Computed values

1. melt-quenched amorphous InGaZnO₄ (quench rate 3 K/ps), O atom (bonded to 3 In and 1 Zn; 3.33 Å from the defect) at an O vacancy (charge +2; the missing O was bonded to 2 In and 1 Zn; nearest metals In at 2.2 Å, Zn at 2.5 Å, Ga at 2.9 Å, In at 3.4 Å and Zn at 3.5 Å): r2SCAN meta-GGA (remark: such values missed their lab check; a learned potential made the glass) ¹⁷O quadrupole coupling C_Q (eQV_zz/h) -3.03 MHz, electric field gradient asymmetry parameter 0.31